Simulation summary

1. Ba4Bi2O [I4mm, #107]: HSE06 with spin-orbit coupling where it matters, at 300 K valence-band DOS effective mass md* from HSE06 0.27 m_0